Simulation summary

- La3Sc2Ge3 (space group P63/mcm): r2SCAN electronic density of states at the Fermi level N(E_F) 0.60 per eV per atom
- monoclinic Sr8Ir2In (space group C2/m): r2SCAN electronic density of states at the Fermi level N(E_F) 0.74 per eV per atom
- orthorhombic V12ZnGe3 (space group Pmmm): r2SCAN electronic density of states at the Fermi level N(E_F) 1.01 per eV per atom
- YAg6Al2 (space group P4/mmm): r2SCAN electronic density of states at the Fermi level N(E_F) 0.43 per eV per atom